DFT results

V_C near the SiO2/4H-SiC(1-100) interface, d = 0.2 Å into 4H-SiC (interface 1), bonds to 1 O + 3 Si by HSE06 (remark: one site in one model; one charge is only metastable; the defect moves or rebonds away from this site; its rebonding leaves an atom further out short of a bond; not converged with the cell's size; this method missed its lab check) → Fermi level above the amorphous SiO2 VBM at which charge states -1 and -2 have equal formation energy 5.90 eV, energy from the -1/-2 transition level up to the amorphous SiO2 CBM 1.57 eV
amorphous indium zinc oxide with an atomic In:Zn ratio of 1:3, O atom (of a hydroxyl; neighbours Zn at 1.99 Å (which has 4 O), Zn at 1.99 Å (4 O), Zn at 1.99 Å (4 O); H at 1.033 Å; 1.03 Å from the defect) at interstitial H (charge +1; as a hydroxyl; nearest metals Zn at 2.4 Å, Zn at 2.4 Å, Zn at 2.5 Å, Zn at 2.5 Å and In at 3.0 Å), broadened by 1 eV, energy scale aligned to the experimental peak of ZnO by r2SCAN with a full core hole (remark: such values missed their lab check; a learned potential made the glass; includes a lasting rearrangement of the glass) → onset energy of the oxygen K-edge NEXAFS spectrum at the 0.25 Mb level 533.62 eV, normalized first moment of the O K-edge XAS spectrum over 528–548 eV 539.84 eV, E_peak (O K-edge XAS, peak 1 of 2) 535.5 eV, photon energy of O K-edge absorption peak 2 of 2 540.4 eV
Al(N(CH3)2)2F(a) → Al(N(CH3)2)2(a) + F(a) on Al-terminated D0_23-type ZrAl3(110) by harmonic transition-state theory on rev-vdW-DF2 (remark: this method missed its lab check on barriers) → log₁₀ of the forward rate constant kf (s⁻¹) at 200 °C 7.3, log₁₀ of the forward rate constant kf (s⁻¹) at 300 °C 8.3, log₁₀ of the forward rate constant kf (s⁻¹) at 400 °C 9.1, base-10 logarithm of the per-site reverse rate constant in s⁻¹ at 300 °C and unit coverages 10.3, log10 of the reaction probability per gas-surface collision at 300 °C 0.0
aluminium nitride, H interstitial next to a Mg-for-Al substitution, charge +1, spin 1/2, about Cs symmetry, nucleus: Mg with 4 N at 1.98 to 2.23 Å, part of the defect, 2.23 Å from the atom with the most spin by HSE06 (remark: the sign means little, as η is near 1) → ²⁵Mg nuclear quadrupole coupling constant -17.2 MHz, EFG asymmetry parameter η 0.96
hydroxylated (101) face of α-cristobalite SiO2 with 4.9 OH nm⁻² present as single silanols, band of the Si-O stretch of OH bonded to Si (mixed with the bend of OH bonded to Si; motion of the slab's own bonds; 5 modes per cell) at the reacting site before the step O-H* + GaMe3 → O-GaMe2* + CH4, 1.6 nm² surface cell by PBEsol (remark: not checked against measurements; rough, from few k-points) → integrated IR absorption intensity per cell, summed over both in-plane polarisations 610 km/mol
gas-phase dissociative electron attachment e⁻ + Fe(CO)4(NMe3) → Fe(CO)4⁻ + NMe3 by PBE0-D3(BJ)//ωB97X-D3(BJ) (remark: not checked against measurements; the double hybrid and the other functionals disagree) → reaction threshold energy from thermochemistry at 0 K -1.18 eV
dissociation of adsorbed Co(CO)4 into adsorbed Co(CO)3 and CO on the Co/Si-terminated CoSi(100) surface bearing 2.6 N(CH3)2 per nm², supercell area of 1.17 nm² by optB88-vdW//rev-vdW-DF2 (remark: the same calculation in rev-vdW-DF2 missed its lab check on clean surfaces' barriers; the barrier may be too high, as the path starts above the reactants' lowest state; the saddle is mainly another motion than the bond's breaking; the clean surface's value is doubtful) → difference in gas-referenced transition-state energy between the covered and clean surfaces (covered − clean) 0.47 eV
gas-phase dissociation V(NtBu)F3⁻ → V(NtBu)F2 + F⁻ by ωB97M-V//ωB97X-D3(BJ) (remark: not checked against measurements; the double hybrid and the other functionals disagree) → dissociation energy (T = 0 K) 3.77 eV
m-zirconium(IV) oxide, Co-for-Zr substitution, charge +1, spin 2, about C1 symmetry, nucleus: Co with 6 O at 1.73 to 2.19 Å, part of the defect and with the most spin by HSE06 (remark: transition-metal guests' couplings missed their lab check; a lower, rearranged state exists; the ground state is unsure; the orbital term is left out, and may be large) → cobalt-59 hyperfine interaction tensor eigenvalue closest to zero -7.26 MHz, principal component of A(⁵⁹Co) with intermediate magnitude -68.4 MHz, ⁵⁹Co principal hyperfine coupling constant of largest magnitude -128 MHz, core-polarisation part of A_iso(⁵⁹Co) -169 MHz
MoO2Cl2* → MoO2Cl* + Cl* on tetragonal MoSi2(112), Si-terminated, 6.5 CH3 nm⁻² precoverage, supercell area of 1.24 nm² by harmonic transition-state theory on rev-vdW-DF2 (remark: this method missed its lab check on clean surfaces' barriers; the surface itself rearranges; the layer rearranges into a higher form than its reference, and a lower one may exist; it may split as it lands; the layer has a lower arrangement that the search missed; may include a further rebuilding of the surface; may be too fast, as any rise to the separated fragments isn't counted) → log₁₀ of the forward rate constant kf (s⁻¹) at 200 °C 10.4, log₁₀ of the forward rate constant kf (s⁻¹) at 300 °C 10.8, log₁₀ of the forward rate constant kf (s⁻¹) at 400 °C 11.1
W(CO)6/InP(110), clean surface, 0.68 intact molecules per nm² by r2SCAN+rVV10 (remark: this method missed its lab check) → ΔE_ads (negative means binding) -0.66 eV
the gas-phase addition WOF4 + HCOOH → W(HCOO)(OH)F4 by ωB97X-D3(BJ) (remark: a species has a lower isomer) → H–O distance in the product (broken bond) 3.46 Å, Mayer bond index for the cleaved H-O bond in the product 0.00, newly formed W–O bond distance in the product 1.88 Å, Mayer bond index for the W-O bond formed in the product 1.12, newly formed H–O bond distance in the product 0.96 Å, Mayer bond index for the H-O bond formed in the product 0.93
Ti2AlN (space group P6_3/mmc, No. 194), Sc diffusing by the vacancy mechanism, on the Al sublattice, in a pair with one Al vacancy by PBEsol on r2SCAN geometries (remark: the same calculation in r2SCAN missed its lab check; an upper bound) → extrinsic diffusion activation energy (fixed vacancy concentration) 0.78 eV
HfZrO4 (space group Pc), Ga on Hf's site next to Ga on Hf's site, polar orthorhombic phase, Hf and Zr in alternate (001) planes, charge -1, spin 1/2, about C1 symmetry, nucleus: Ga with 4 O at 1.90 to 1.97 Å, part of the defect, 2.7 Å from the atom with the most spin by HSE06 (remark: this charge is never the stable one) → ⁶⁹Ga nuclear quadrupole coupling eQV_zz/h 23.5 MHz, EFG asymmetry parameter η 0.24, spin density integrated over the atom's Voronoi cell -0.001 electrons, PAW-sphere s spin population of the atom -0.001 electrons, atomic p spin population ρp (PAW sphere) -0.002 electrons
tantalum(IV) carbide (space group Fm-3m, No. 225), He bound to the Ta vacancy, 6 C neighboring He, counting the cost of forming the Ta vacancy, chemical potentials from gas-phase He and elemental Ta by r2SCAN (remark: not checked against measurements) → energy of solution ΔE_sol (ZPE not included) 4.33 eV, solution energy E_sol including zero-point energy 4.43 eV
the aqueous cleavage of the Si-H bond of SiH(SiH3)2-H (a cluster model of silicon) by OH⁻ with N(CH3)4⁺, 3 further explicit waters, etchant at 1 mol/L, its parts already together, associative path by ωB97M-V/SMD//B3LYP-D4 (remark: this method missed its lab check; rough, as its top isn't a saddle) → log10 k (Eyring, per bond, k in s⁻¹, 25 °C, 1 M preassociated etchant) 1.2
gallium mononitride (space group P6_3mc, No. 186), lattice N atom given an initial recoil energy, wurtzite phase, primary knock-on atom with 4 Ga nearest neighbors, 192-atom simulation cell, T = 0 K, initial velocity ~3° from antiparallel to the vector to one of them, 68° from the vector to a nearest neighbor and 107° from the c-axis, aimed 1.4 Å wide of the N atom 4.3 Å ahead, one 17.2 eV recoil event by r2SCAN molecular dynamics → ΔE_pot at 291.72 fs (relative to the pristine crystal) 12.23 eV, ΔE_pot at 439.48 fs (relative to the pristine crystal) 11.38 eV
amorphous In-Ga-Zn oxide (In:Ga:Zn = 1:3:6), Zn atom (bonded to 4 O; 3.64 Å from the defect) at interstitial H (charge -1; as H on metal; nearest metals Zn at 1.7 Å, Ga at 1.9 Å, Zn at 2.1 Å, Ga at 2.4 Å and Zn at 2.9 Å) by HSE06 on r2SCAN geometries (remark: such values missed their lab check; a learned potential made the glass; usually not the lowest form at this charge) → ⁶⁷Zn quadrupole coupling C_Q (eQV_zz/h) 29.5 MHz
h-boron nitride, Mg-for-B substitution next to a C-for-B substitution, at the measured lattice, charge +1, spin 1/2, about C1 symmetry, nucleus: B with 3 N at 1.42 to 1.44 Å, 1.42 Å from the atom with the most spin by r2SCAN on HSE06 geometries → CQ(¹¹B) 3.78 MHz, spin density integrated over the atom's Voronoi cell -0.003 electrons
Al(CH3)2Cl on Al/Ni-terminated NiAl(110) with preadsorbed acac (2.4 nm⁻²), 1.64 nm² cell, acac: acetylacetonate by optB88-vdW//rev-vdW-DF2 (remark: the same calculation in rev-vdW-DF2 missed its lab check on clean surfaces; the clean surface's cell may differ in width) → ΔΔE_ads vs. clean surface (positive = weaker binding) -0.04 eV
GaAs (110) surface, bare before adsorption, with 13.3 × 10¹⁴ F atoms/cm² adsorbed, reaction 1/2 F2(g) → F(surface), 1.35 nm² supercell by HSE06//r2SCAN+rVV10 (remark: r2SCAN+rVV10 missed its lab check on metals; a rebuilt layer, which a real surface needn't reach) → cumulative average reaction energy up to this coverage, starting from zero -3.34 eV, average ΔE of reaction over the coverage range from 11.8 per nm² to the present coverage -3.35 eV
tungsten mononitride (space group Pm-3m, No. 221), Ga interstitial by PBEsol on r2SCAN geometries (remark: not checked against measurements) → solution energy of Ga relative to bulk Ga 1.30 eV
amorphous 3:1:2 indium-gallium-zinc oxide, In atom (bonded to 6 O; 3.93 Å from the defect) (the lower in coupling of 2 such) at an O vacancy with one H 2.8 Å away (charge -1; as H on metal; the missing O was bonded to 2 In, 1 Ga and 1 Zn; the metals nearest to the vacant site are In at 1.5 Å, In at 2.1 Å, Zn at 2.2 Å, Ga at 2.2 Å and Ga at 3.4 Å) by LAK on r2SCAN geometries (remark: such values missed their lab check, which had only other elements; a learned potential made the glass; metals trap two of the electrons, and in HSE06 such forms are almost never as stable as charge +1) → ¹¹⁵In quadrupolar coupling constant C_Q 235 MHz
one additional Cl atom incorporated in an amorphous W2N matrix, averaged over structural models, ZPE neglected by r2SCAN (remark: not checked against measurements; the glass itself settled at a site, which makes this unsure; a cell of the glass isn't fully settled; a most stable site has a host atom moved to another place, and a lower one may have been missed; a learned potential made the glass) → solution energy per atom at the energetically most favourable site, relative to Cl2(g) 0.07 eV